r2SCAN predicts that SrMg2S3 in P-3m1 has an electron eff. mass (ab plane) of 0.47 m_e and an electron effective mass along [001] of 0.59 m_e.